Mo at the coincidence interface of Ru(0001) with N-terminated TiN(111), most stable site, one solute atom per 1.01 nm², matched at 16:13 surface cells, rotated by 13.9°, TiN strained by 0.3% and 0.3%
functional: r2SCAN
remark: an idealized interface, with no sites tried inside the TiN
minimum Mo-N distance from the solute: 2.12 Å
minimum Mo-Ru distance from the solute: 2.66 Å
QTAIM charge of the Mo solute: 1.20 e
magnetic moment of the Mo solute (Hirshfeld): 0.00 μB
Mo solute Voronoi volume: 12.4 Å^3